Simulation summary

crystal, space group, method, Bader volume averaged over Na sites [Å³], Bader volume averaged over Ca sites [Å³], Bader volume averaged over Ta sites [Å³], Bader volume averaged over O sites [Å³]
NaCaTaO4, Cmcm, r²SCAN, 9.0, 12.1, 12.2, 18.1